DFT results

[r²SCAN] HgSb₂ (mercury antimonide) (P3̄m1), neutral O at an interstitial site (Oᵢ), supercell size: 27 atoms: largest shift of a host atom = 0.919 Å
[r²SCAN] AlSCl (P3m1), free-standing 2D crystal, 1 layer thick (remark: doubtful): ionization energy = 8.19 eV
[HSE] Ti-Mo compound TiMo₄ (R3̄m), (0001) surface, film 18.1 angstroms in thickness: calculated band gap = 0.00 eV
[r²SCAN] ZnNi₂Se₄ (zinc nickel selenide) (I4₁/amd), In on the Zn site (InZn), site fraction 1/4: density of states within about 0.4 eV of the Fermi level = 0.626 states/eV per atom
[HISS+SOC] Sn₄SiGe₃ (Pm), neutral Si antisite on the Ge site (SiGe) (next to 1 Si and 3 Sn), supercell size: 32 atoms: calculated gap between filled and empty levels = 0.131 eV
[r2SCAN+D3(BJ)] HgB₂C₈N₈ (P3̄m1): calculated widest gap near the Fermi level = 5.079 eV, calculated gap between filled and empty levels = 5.079 eV
[PET-OMAD-S+D3(BJ) (machine-learned potential)] Ga₃AlSe₄ (gallium aluminum selenide) (P6₃mc), neutral vacant Ga site (VGa) (site 2 of 3), 48-atom cell, chemical potentials of the pure elements: formation energy = 2.39 eV
[SevenNet-0 (machine-learned potential)] Ba₄Bi₂S (barium bismuth sulfide) (C2/m), neutral vacant S site (VS), 28-atom cell, chemical potentials of the pure elements: formation energy = 3.74 eV
[DFT-LDA] Be-Cu compound BeCu (Pm3̄m), (110) surface, film 15.1 angstroms in thickness (remark: doubtful: it includes the strain energy of another functional's geometry): surface energy = 2.20 J/m²
[BLYP] Pb₈STe₇ (P1̄), Sn on the Pb site (SnPb) (site 2 of 4), site fraction 1/16 (remark: doubtful: it includes the strain energy of another functional's geometry): substitution energy = 0.30 eV
[r²SCAN] Ta-Nb-W-Ir compound Ta₄Nb₃WIr₂ (Amm2): density = 15.38 g/cm³, mean distance to the nearest neighbour = 2.778 Å, lattice constant a = 4.609 Å, lattice constant b = 4.610 Å, lattice constant c = 15.97 Å, mean distance from W to its 14 nearest neighbours = 2.994 Å
[r²SCAN] Ti-Fe-Pt compound Ti₂FePt (P4/mmm), Sc on the Ti site (ScTi), site fraction 1/16: substitution energy = 0.06 eV